DFT results

## BeWO₄ [Pm-3n]
r2SCAN results
E_f: -2.5 eV per atom

## ScHfVMo3C6 [P-6c2]
r2SCAN results
E_f: -0.5 eV per atom

## rock-salt SrO [Fm-3m]
r2SCAN results
E_f: -3.0 eV per atom
lab value: formation enthalpy = -589.9 kJ/mol (298 K)

## NiTh₂N₃ [Immm]
r2SCAN results
E_f: -1.4 eV per atom

## Pt2Ga2Si [P-3m1]
r2SCAN results
E_f: -0.5 eV per atom

## Hf₂N₃H₂ [R-3m]
r2SCAN+D4 results
E_f: -1.3 eV per atom

## Li₆LaSb₃ [R-3m]
r2SCAN results
E_f: -0.9 eV per atom

## Ba₄Sr₄Zn₄TaW₃O₂₄ [P-43m]
r2SCAN results
E_f: -2.7 eV per atom